formula & space group & system & functional & remark & surface energy [J/m²] \\
\hline
strontium magnesium silicide (SrMgSi) & Pnma & (100) surface plane, t_film = 15.5 Å & CHGNet 0.3.0+D3(BJ) (machine-learned potential) & - & 0.83 \\
Sc2PdSi2 & P4/mbm & (100) surface, 9.5 Å film & r2SCAN+D3(BJ) & - & 1.98 \\
ordered PbSnSe0.5Te1.5 & C2/m & (010) surface plane, t_film = 8.9 Å & DFT-PBEsol & - & 0.31 \\
intermetallic Pt3Pd2Ga & C2/m & (010) surface plane, t_film = 8.4 Å & hybrid DFT (HSE06) & doubtful: it includes the strain energy of another functional's geometry & 1.76 \\
intermetallic AuAg4 & R-3m & (10-11) surface plane, t_film = 4.9 Å & vdW-DF-C09 & doubtful: it includes the strain energy of another functional's geometry & 1.49 \\
intermetallic V2Mo & I4/mmm & (110) surface plane, t_film = 12.8 Å & hybrid DFT (HSE06) & doubtful: it includes the strain energy of another functional's geometry & 2.79 \\
TiRu5Si4 & P4/mmm & (101) surface, 5.8 Å film & hybrid DFT (HSE06) & doubtful: it includes the strain energy of another functional's geometry & 2.87 \\
tantalum ruthenium germanide (TaRu2Ge) & I4/mmm & (100) surface plane, t_film = 6.2 Å & DFT (r2SCAN) & - & 2.43 \\